Simulation summary

According to DD-PBE0 on HSE06 geometries, the point defect La_Zr in baddeleyite (zirconia) (charge 0, spin 1/2, about C1 symmetry, nucleus: Zr with 7 O at 2.04 to 2.26 Å, 3.18 Å from the atom with the most spin) (remark: a lower, rearranged state exists) has a quadrupolar coupling constant of ⁹¹Zr of -21.7 MHz and a Voronoi spin population of the atom of -0.004 electrons.